DFT results

* Mg2SiO4 [Cmc2_1, #36]: r2SCAN computed Eg 5.75 eV [lab value: Mg2SiO4 (forsterite, Pnma): band gap 7.8 eV]
* La3Bi2S [Immm, #71]: r2SCAN computed Eg 0.00 eV